DFT results

At the r2SCAN ΔSCF level, B on C's site next to a vacancy of C in 4H-SiC (P63mc) (4H polytype, charge -1, on the C site with 4 Si at 1.89 Å, atom: B with 4 Si at 1.92 to 1.99 Å, part of the defect) (remark: such values missed their lab check, which had only other elements) shows a core-level B 1s binding-energy shift (relative to B on Si's site at charge -1) of -3.43 eV, an initial-state part of the B 1s shift (relative to B on Si's site at charge -1) of -3.07 eV and a final-state (screening) part of the B 1s shift (relative to B on Si's site at charge -1) of -0.36 eV.
According to r2SCAN, an O atom (neighbours Ga at 1.79 Å (which has 3 O), Zn at 1.94 Å (4 O), Zn at 1.96 Å (4 O); 3.23 Å from the defect) at an O vacancy (charge +1; the missing O was bonded to 1 Ga and 2 Zn; nearest metals Zn at 1.7 Å, Ga at 1.9 Å, Zn at 2.5 Å, Zn at 3.4 Å and Zn at 3.4 Å) in a-GaZnO (Ga:Zn = 1:2) (remark: a learned potential made the glass; this form is never the stable one in HSE06) has a net s spin on the atom (in its PAW sphere) of 0.003 electrons and a net p spin on the atom (in its PAW sphere) of 0.058 electrons.